DFT results

- 51R-SiC (No. 160), +3% biaxial strain in the (0001) plane: DFT-PBE strain perpendicular to the (0001) plane -0.529 %
- ordered Mg0.25Cd0.5Zn0.25Te (No. 8), -0.5% uniaxial strain along [001]: DFT-PBE first-shell Zn bond distance (max.) 2.734 Å, average Poisson strain 0.159 %
- Co3AlF12 (No. 229): PBE+U net magnetization 0.75 μB per atom
- Ru4Ge3Pb (No. 146): PET-MAD-S 1.6+D3(BJ) (machine-learned potential) bulk modulus K 148 GPa